Calculated properties

crystal; case; theory; remark; Al-H separation at the saddle point for the dissociating bond [angstrom]; absolute value of the transition-state imaginary frequency, frozen slab [cm-1]; total net Bader charge of the adsorbed species in the TS geometry [e]; ZPE correction to Ea,fwd [eV]
the reaction AlH(Cp)* → Al(Cp)* + H* on Al-terminated NiAl(100); -; rev-vdW-DF2; -; 2.78; 550; -3.20; -0.08
H loss from AlH(CH3)2* to give Al(CH3)2* and H* on the Al-terminated (100) facet of RuAl already carrying 22.3 Ru adatoms per nm²; slab area 1.07 × 10⁻¹⁴ cm² per cell; rev-vdW-DF2; "the layer has a lower arrangement that the search missed; the program warned about an electronic state; the layer is metastable"; 2.77; 301; 0.66; -0.03